In3Ga2N4As in R3m, no. 160, +2.25% [0001] uniaxial strain; r²SCAN; mean transverse strain ε_trans: -0.520 %